Computed values

r2SCAN run on magnesium tantalum nitride (MgTa₂N₃) [P6₃/mcm, hexagonal] finished: crystallographic density Dx = 11.60 g/cm3, formation energy ΔEcp relative to the most competing phases = -64 meV per atom, E_coh = 6.74 eV per atom, N(EF) = 0.00 per eV per atom
r²SCAN+U run on Ba₂Cu₂La₂O₁₅SrTi₃ [Pma2, orthorhombic] finished: crystallographic density Dx = 6.26 g/cm3, formation energy ΔEcp relative to the most competing phases = 11 meV per atom
PBEsol run on 2H-AlCuO₂ finished: crystallographic density Dx = 5.13 g/cm3, formation energy ΔEcp relative to the most competing phases = -25 meV per atom; vs experimental value: AlCuO2 (rhombohedral, R-3m): density 5.104 g/cm³ (X-ray)
r2SCAN run on rubidium calcium magnesium fluoride (Rb₂CaMgF₆) [P4/mbm, tetragonal] finished: crystallographic density Dx = 3.77 g/cm3, formation energy ΔEcp relative to the most competing phases = 30 meV per atom, E_coh = 4.67 eV per atom
r²SCAN+rVV10 run on beryllium telluride (BeTe) [F4̄3m, cubic] finished: crystallographic density Dx = 5.06 g/cm3, formation energy ΔEcp relative to the most competing phases = -461 meV per atom, E_coh = 3.66 eV per atom; vs experimental value: density 5.09 g/cm³ (zincblende, calculated (X-ray) density), cohesive energy 661 kJ/mol (heats of formation)
r2SCAN run on scandium molybdenum oxide (Sc₆MoO₁₂) [R3̄, rhombohedral] finished: crystallographic density Dx = 4.31 g/cm3, formation energy ΔEcp relative to the most competing phases = 9 meV per atom, E_coh = 6.86 eV per atom
r²SCAN+rVV10 run on Al4SiC4 [P63mc] finished: crystallographic density Dx = 3.04 g/cm3, formation energy ΔEcp relative to the most competing phases = 51 meV per atom, E_coh = 5.82 eV per atom; vs experimental value: density 3.03 g/cm³ (hexagonal)
r2SCAN run on intermetallic Pd₂Pt₂Cu₅Au₁₁ [P4/mmm, tetragonal] finished: crystallographic density Dx = 16.49 g/cm3, formation energy ΔEcp relative to the most competing phases = 4 meV per atom, E_coh = 3.90 eV per atom, N(EF) = 0.34 per eV per atom
r2SCAN run on Bi₆Hf₂O₁₈Rb₇Sc [P3̄1m, trigonal] finished: crystallographic density Dx = 5.98 g/cm3, formation energy ΔEcp relative to the most competing phases = 82 meV per atom, E_coh = 4.53 eV per atom
r²SCAN+rVV10 run on ZnTiN2 [P21] finished: crystallographic density Dx = 4.92 g/cm3, formation energy ΔEcp relative to the most competing phases = 39 meV per atom, E_coh = 5.11 eV per atom
r2SCAN run on Ba10Th5Ta8W2N30 [I4/m] finished: crystallographic density Dx = 8.96 g/cm3, formation energy ΔEcp relative to the most competing phases = -23 meV per atom, E_coh = 6.47 eV per atom, N(EF) = 0.08 per eV per atom
r2SCAN run on scandium molybdenum boride (ScMoB₄) [Pbam, orthorhombic] finished: crystallographic density Dx = 5.17 g/cm3, formation energy ΔEcp relative to the most competing phases = 121 meV per atom, E_coh = 6.39 eV per atom
r2SCAN run on intermetallic CaYGa₄ [P6/mmm, hexagonal] finished: crystallographic density Dx = 5.16 g/cm3, formation energy ΔEcp relative to the most competing phases = 8 meV per atom, E_coh = 3.61 eV per atom, N(EF) = 0.24 per eV per atom
r²SCAN+rVV10 run on AsCs₂InTe [Pmna, orthorhombic] finished: crystallographic density Dx = 4.58 g/cm3, formation energy ΔEcp relative to the most competing phases = 93 meV per atom, E_coh = 2.76 eV per atom
r2SCAN run on Mg2Pt4Si [P4/mmm] finished: crystallographic density Dx = 13.11 g/cm3, formation energy ΔEcp relative to the most competing phases = 47 meV per atom, E_coh = 5.21 eV per atom, N(EF) = 0.25 per eV per atom
r²SCAN+U run on As₁₆Ba₇CuFe₈O₄₄ [Pm, monoclinic] finished: crystallographic density Dx = 4.58 g/cm3, formation energy ΔEcp relative to the most competing phases = 17 meV per atom
PBEsol run on intermetallic ThMo₂ [Fd3̄m, cubic] finished: crystallographic density Dx = 11.75 g/cm3, formation energy ΔEcp relative to the most competing phases = 137 meV per atom, N(EF) = 0.79 per eV per atom
r²SCAN+rVV10 run on intermetallic NaMg₂Hf₂Zr [P6̄m2, hexagonal] finished: crystallographic density Dx = 6.07 g/cm3, formation energy ΔEcp relative to the most competing phases = 116 meV per atom, E_coh = 3.91 eV per atom, N(EF) = 0.92 per eV per atom
r2SCAN run on lutetium cobalt carbide (LuCoC) [P4₂/mmc, tetragonal] finished: crystallographic density Dx = 9.55 g/cm3, formation energy ΔEcp relative to the most competing phases = -31 meV per atom, N(EF) = 0.34 per eV per atom
r²SCAN+rVV10 run on rubidium silver vanadium sulfide (RbAg₂VS₄) [Ama2, orthorhombic] finished: crystallographic density Dx = 3.93 g/cm3, E_coh = 3.84 eV per atom
r2SCAN run on rhombohedral BaO₃Ti finished: crystallographic density Dx = 5.94 g/cm3, formation energy ΔEcp relative to the most competing phases = -41 meV per atom, E_coh = 6.46 eV per atom; vs experimental value: BaO3Ti (tetragonal, P4mm): density 6.08 g/cm³ (293 K)
r2SCAN run on calcium vanadium oxide (Ca₅V₄O₁₅) [P1, triclinic] finished: crystallographic density Dx = 3.78 g/cm3, E_coh = 5.96 eV per atom
r2SCAN run on RbLa2Ti2TaO10 [P21/c] finished: crystallographic density Dx = 5.77 g/cm3, formation energy ΔEcp relative to the most competing phases = 26 meV per atom, E_coh = 6.77 eV per atom
r2SCAN run on AlCo₄LaNO₃ [P4mm, tetragonal] finished: crystallographic density Dx = 6.77 g/cm3, formation energy ΔEcp relative to the most competing phases = 359 meV per atom, N(EF) = 0.23 per eV per atom